First-principles data

| compound | symmetry | case | method | result |
|---|---|---|---|---|
| ordered Ge₀.₅Sn₀.₅Te₂ | - | sheet | GGA-PBE | vacuum work function 5.05 eV |
| GdPt₄In | F4̄3m | +1.5% biaxial strain in the (001) plane | CHGNet 0.3.0 (machine-learned potential) | V/N 19.0 A^3/atom |